Simulation summary

formula & case & functional & remark & result \\
\hline
Zn(C2H5)2F_ads + MoO2F_ads → MoO2(C2H5)F_ads + Zn(C2H5)F_ads over Mo(110) & - & optB88-vdW//rev-vdW-DF2 & this method puts whole depositions too far uphill; a bond is so stretched that an adsorbate may be little more than its pieces & ΔrE for separately adsorbed species -0.10 eV \\
uncovered Ru(0001) surface & reaction WCl4* → WCl3* + Cl* (further dissociation; following WCl5 → WCl4* + Cl*; the grafted W is bonded to four Ru of the surface), surface cell area 1.01 nm² & RPBE//r2SCAN+rVV10 & not checked against measurements; its electronic state is in doubt & energy change of the reaction -0.13 eV; reaction energy for forming the product at the most favorable site found -0.45 eV \\